Calculated properties

amorphous InGaZnO4 of low density (4.75 g/cm³), O atom (bonded to 3 In at 2.07 to 2.11 Å), defect-free, quenched sample 2 by r²SCAN (remark: such values missed their lab check; a learned potential made the glass) → NQCC C_Q for ¹⁷O 4.87 MHz, η_Q 0.36